DFT results

| Formula | Space group | Theory | Remark | Result |
|---|---|---|---|---|
| triclinic TlTaBr₆Cl₂ | P-1 | r²SCAN | - | high-frequency relative permittivity 4.90 |
| Sr2Mn2SbAsF2 | P4mm | r²SCAN | or more | m_h* along the heaviest direction 50 m_0 |
| monoclinic Li₂VO(P₂O₇) | P2₁/c | r²SCAN+U | - | largest atomic magnetic moment 0.73 Bohr magnetons; J_s 0.00 T; FM stabilisation energy against the most favourable competing order -1 meV per magnetic atom |
| tetragonal KNi₂As₂ | I4/mmm | r²SCAN | - | calculated E_gap 0.00 eV |
| monoclinic BiTaO₄ | C2/c | r²SCAN | - | effective mass of electrons 1.45 m_0 |
| tetragonal CsSn₂I₄Cl | I4/mcm | r²SCAN | - | cell volume per atom 40.1 Å^3/atom |
| tetragonal GaPBr₄Cl₄ | P-4m2 | r²SCAN+rVV10 | - | cell volume per atom 29.1 Å^3/atom |
| LaFeO4 | I41/amd | r²SCAN+U | - | minimum splitting between the top two valence bands near the VBM 0.59 eV; lowest hole effective mass in any crystal direction 0.63 m_0; m_h* along the heaviest direction 2.94 m_0; splitting between the top two valence bands at the VBM 0.69 eV |